α-Ga$_2$O$_3$, Y replacing Ga (YGa), neutral, 1e20 defects/cm³, averaged over directions by PBEsol (partly with r2SCAN force constants) + T-matrix and Boltzmann transport (remark: the same calculation in r2SCAN missed its lab check) → phonon thermal conductivity degradation (T = 300 K) 12 %, added lattice thermal resistivity Δ(1/κ$_L$) at room temperature 8.8 m K/kW
elementary step SiBr$_3$N(CH$_3$)$_2$* + * → SiBr$_2$N(CH$_3$)$_2$* + Br* on tetragonal MoSi$_2$(112) with Si termination by harmonic transition-state theory on RPBE//rev-vdW-DF2 (remark: the reactant is unbound in this method, so this means little) → log10 k$_f$(200 °C) in s⁻¹ 5.8, log10 k$_f$(300 °C) in s⁻¹ 7.1, log10 k$_f$(400 °C) in s⁻¹ 7.9
interstitial N$_2$ in amorphous Ga-Zn-O (Ga:Zn = 1:5), mean over sites beside voids, Fermi level at the conduction band minimum, against N2 gas by DD-PBE0 (remark: a learned potential made the glass; not checked against measurements; without dispersion) → ΔE$_f$ (charge 0) 1.09 eV
O-site N dopant in low-density a-InGaZnO$_4$ (5.53 g/cc), at an O site originally bonded to Zn at 1.96 Å, In at 2.05 Å, In at 2.07 Å, Fermi level at the conduction band minimum, against ½N2 and ½O2 by r2SCAN (remark: a learned potential made the glass; not checked against measurements, and a related check on crystals missed; one site in one model) → ΔE$_f$ (charge -1) 4.00 eV